Calculated properties

| Crystal | Space group | Theory | Magnitude of the Cr spin magnetic moment with spin-orbit coupling [μB] | net spin moment μS from a spin-orbit calculation [μB per formula unit] |
|---|---|---|---|---|
| Au1 Cr1 Se3 Sn1 | Cmcm | r2SCAN meta-GGA | 3.04 | 3.03 |